## V2Cr3Mn3O16 [P1]
r2SCAN+U results
shear modulus: 73.4 GPa
Young's modulus: 185 GPa
Poisson ratio: 0.26
density: 4.48 g/cm³
hydrostatic bulk modulus: 125 GPa
universal anisotropy index: 0.30

## TaLaBa2O6 [P2_1/c]
r²SCAN results
field gradient Vzz (Ba): -6.38 ×10²¹ V/m²
field gradient's asymmetry (Ba): 0.60
quadrupole coupling size (Ba): 36.4 MHz
highest NQR line (Ba): 19.3 MHz
field gradient Vzz (La): -4.86 ×10²¹ V/m²
field gradient's asymmetry (La): 0.68